Be3Sn2P4Se (No. 1) by r²SCAN -> bulk modulus B0 77 GPa
intermetallic NbW3 (No. 223), (111) slab by r²SCAN -> γ_surf 3.33 J/m²
RbAu3Ga4S8 (rubidium gold gallium sulfide) (No. 55) by r2SCANh -> theoretical band-gap energy 2.88 eV
Na2SnCl4 (Fmm2) by r2SCAN+rVV10 -> theoretical Eg (direct) 2.34 eV
Al4Ti3O12 (aluminum titanium oxide) (No. 12) by HSE -> theoretical band-gap energy 4.16 eV
Ca2ScIn2GaO8 (No. 11) by GLLB-SC -> theoretical difference between the direct and fundamental band gaps (GLLB-SC) 0.20 eV
hafnium silicon telluride (No. 129) by r2SCAN+D4 -> density 8.24 g/cm^3, formation energy ΔEcp relative to the most competing phases -18 meV atom⁻¹, density of states at the Fermi energy 0.21 per eV per atom [expt.: density 8.47 g/cm³ (calculated from lattice parameters)]
ScTaB4 (Immm) by r²SCAN -> formation enthalpy -0.95 eV atom⁻¹
RbTlCu2Ge2S6 (P4cc) by HSE -> formation enthalpy -0.57 eV atom⁻¹
Ba4ZnGaN4 (Cmmm) by optB86b-vdW -> density 5.58 g/cm^3, formation energy ΔEcp relative to the most competing phases 43 meV atom⁻¹, density of states at the Fermi energy 0.31 per eV per atom
MgVN2 (magnesium vanadium nitride) (No. 13) by r²SCAN -> net spin moment 0.00 Bohr magnetons per atom
AlNOF4 (No. 7) by BSE on r2SCAN -> linear dichroism at the O 1s absorption edge 15.15 Mb, Bethe-Salpeter exciton binding energy Eb of the first O 1s absorption peak 6.7 eV